α-cristobalite SiO2(101) with a single-silanol density of 4.9 nm⁻², band of the bend of CH bonded to two C and Hf (the 5th highest in wavenumber of 6 such; 4 modes per cell) at the reacting site before the step O-Hf(C5H5)2Cl* + H2O → O-Hf(C5H5)2(OH)* + HCl (earlier: HfCp2Cl2 binds at O-H and loses Cl as HCl), supercell cross-section 1.6 nm²; DFT-PBEsol (remark: not checked against measurements); absolute IR intensity A per cell (E-field perpendicular to the surface): 36 km/mol